Calculated properties

a collision-limit estimate on PBE0-D3(BJ) run on the gas-phase reaction BF3(py) → BF3 + pyridine, py: pyridine (remark: not checked against measurements) finished: log10(k∞,max/s⁻¹) at 200 °C = 7.0, log10(k∞,max/s⁻¹) at 300 °C = 8.9, log10(k∞,max/s⁻¹) at 400 °C = 10.3
a collision-limit estimate on r2SCAN-D4//PBE0-D3(BJ) run on gas-phase reaction Hf(NHMe)(OMe)3 → Hf(OMe)3 + NHMe (remark: not checked against measurements) finished: log10(k∞,max/s⁻¹) at 200 °C = -21.6, log10(k∞,max/s⁻¹) at 300 °C = -14.4, log10(k∞,max/s⁻¹) at 400 °C = -9.3
a collision-limit estimate on PBE0-D3(BJ) run on gas-phase reaction Ru(iPr-amd)2(CO)2 → Ru(iPr-amd)(CO)2 + iPr-amd, iPr-amd: N,N'-diisopropylacetamidinato (remark: not checked against measurements) finished: log10(k∞,max/s⁻¹) at 400 °C = -0.5
a collision-limit estimate on PBE0-D3(BJ) run on gas-phase reaction Al(SiCl3)Cl2 → AlCl2 + SiCl3 (remark: not checked against measurements) finished: log10(k∞,max/s⁻¹) at 200 °C = -11.8, log10(k∞,max/s⁻¹) at 300 °C = -6.4, log10(k∞,max/s⁻¹) at 400 °C = -2.6
a collision-limit estimate on ωB97M-V//PBE0-D3(BJ) run on the gas-phase reaction TaCl4(Me-amd) → TaCl3(Me-amd) + Cl, Me-amd: N,N'-dimethylacetamidinato (remark: not checked against measurements) finished: log10(k∞,max/s⁻¹) at 200 °C = -23.0